hexagonal Ba3Sr (P-6m2), point defect Lu_Ba (next to 12 Ba), 1 in 27
functional: r2SCAN+SOC
remark: doubtful: it includes the strain energy of another functional's geometry
ΔE_sub: 1.12 eV

triclinic Ca3Ga3Ni (P-1), point defect Pd_Ni, 1 in 4
functional: HSE06
ΔE_sub: -1.18 eV

monoclinic Ge4MoTi (C2/m), vanadium incorporated on the Ti sublattice, 1 in 6
functional: HSE06
ΔE_sub: 0.49 eV

trigonal CdHgSSe (P3m1), point defect P_S (next to 4 Cd), 1 in 9
functional: BEEF-vdW
remark: doubtful: it includes the strain energy of another functional's geometry
ΔE_sub: 2.32 eV

MnRhBi3 (C2/m), Re substituting for Mn (10-fold site), 1 in 6
functional: AM05
remark: doubtful: it includes the strain energy of another functional's geometry
ΔE_sub: 1.89 eV

rhombohedral Cl2KTl (R3m), point defect Ba_K, 1 in 7
functional: PET-OMat-S (machine-learned potential)
ΔE_sub: -0.73 eV

monoclinic Mg2Pb3S3Se2 (C2/m), point defect Br_S (next to 3 Mg and 3 Pb), 1 in 9
functional: AM05
remark: doubtful: it includes the strain energy of another functional's geometry
ΔE_sub: 0.61 eV

I2Mg2Se, point defect Te_Se in a sheet, 1 in 7
functional: vdW-DF2
remark: doubtful: it includes the strain energy of another functional's geometry
ΔE_sub: 0.91 eV

monoclinic SSe7Sn3Ti (Pm), point defect Te_Se (site 3 of 7), 1 in 14
functional: r2SCAN+D3(BJ)-ATM
remark: doubtful: it includes the strain energy of another functional's geometry
ΔE_sub: 0.65 eV

orthorhombic GeS (Amm2), point defect Sn_Ge (4-fold site), 1 in 12
functional: rVV10
ΔE_sub: -0.32 eV

inverse Heusler Fe2CoSi (F-43m), Rh substituting for Co, 1 in 8
functional: MS0
remark: doubtful: it includes the strain energy of another functional's geometry
ΔE_sub: -0.09 eV

tetragonal Ag5Pd4 (I4/mmm), point defect Mg_Ag (next to 6 Ag and 6 Pd), 1 in 15
functional: r2SCAN
remark: doubtful
ΔE_sub: -1.38 eV

HfTiAl4 (F-43m), Ga substituting for Al, 1 in 32
functional: LDA
remark: doubtful: it includes the strain energy of another functional's geometry
ΔE_sub: -0.13 eV

monoclinic Hg3Se2Te2Zn (Pm), point defect I_Te (next to 4 Hg), 1 in 8
functional: PBEsol
ΔE_sub: -0.26 eV

Heusler ScCu2Ga (Fm-3m), Hf substituting for Sc, 1 in 8
functional: HSE06
ΔE_sub: 0.33 eV

stannite Ag2CdGeSe4, point defect Zn_Ag, 1 in 8
functional: r2SCAN
ΔE_sub: -0.39 eV

monoclinic Hf3N7NbZr3 (Cm), point defect O_N (site 5 of 7), 1 in 21
functional: LDA
remark: doubtful: it includes the strain energy of another functional's geometry
ΔE_sub: -0.78 eV

tetragonal AuPd2Sn (P4/mmm), point defect Cd_Sn, 1 in 8
functional: PBEsol
ΔE_sub: -0.27 eV

2H-S2Sn, point defect Ge_Sn, 1 in 9
functional: HSE06+D3(BJ)
remark: doubtful: it includes the strain energy of another functional's geometry
ΔE_sub: 0.84 eV

gamma-MoNa2O4, point defect Nb_Mo, 1 in 4
functional: HSE06
ΔE_sub: 1.24 eV

WAl5 (P6322), Hf substituting for W, 1 in 6
functional: MS0
remark: doubtful: it includes the strain energy of another functional's geometry
ΔE_sub: -0.04 eV

tetragonal Au6Mg (P4/mmm), point defect In_Au (8-fold site), 1 in 24
functional: AM05
remark: doubtful: it includes the strain energy of another functional's geometry
ΔE_sub: -0.75 eV

KAsSe2 (Cc), S substituting for Se (site 2 of 4), 1 in 16
functional: PET-OMat-S (machine-learned potential)
ΔE_sub: -0.07 eV

trigonal BaSi2, point defect Ta_Ba, 1 in 9
functional: HSE06
ΔE_sub: 3.16 eV

orthorhombic As2Ga4InSb3 (F222), point defect Ge_Ga (site 2 of 2), 1 in 12
functional: rev-vdW-DF2
remark: doubtful: it includes the strain energy of another functional's geometry
ΔE_sub: 0.91 eV

Al7P4As3 (R3), S substituting for P (site 2 of 2), 1 in 12
functional: r2SCAN+SOC
ΔE_sub: 0.40 eV

tetragonal AgPd12Sn3 (P4/mmm), point defect Pb_Sn (site 1 of 2), 1 in 6
functional: PET-OMat-S (machine-learned potential)
ΔE_sub: 0.94 eV

monoclinic IrSeSn (P2_1/c), point defect In_Sn, 1 in 12
functional: LDA
remark: doubtful: it includes the strain energy of another functional's geometry
ΔE_sub: 0.80 eV

hexagonal-diamond Ge (P6_3/mmc), point defect Pb_Ge, 1 in 48
functional: OFR2
remark: doubtful: it includes the strain energy of another functional's geometry
ΔE_sub: 0.88 eV

hexagonal GaNiV (P-6m2), point defect Al_Ga, 1 in 12
functional: SevenNet-0 (machine-learned potential)
ΔE_sub: -0.25 eV

MnNaO6Si2 clinopyroxene, point defect Sn_Mn, 1 in 4
functional: r2SCAN
remark: doubtful: the cell isn't fully relaxed
ΔE_sub: 0.85 eV

L12 Rh3Ta, point defect Sb_Rh, 1 in 24
functional: optB88-vdW
remark: doubtful: it includes the strain energy of another functional's geometry
ΔE_sub: 1.12 eV